Simulation summary

We ran PBEsol on FeCo2Ni (Cmmm) and found that its calculated band gap is 0.00 eV.
When TiCoSi (Pnma) (under uniaxial strain of +3% in the [010] direction) is calculated with PBE, the calculated band gap is 0.00 eV.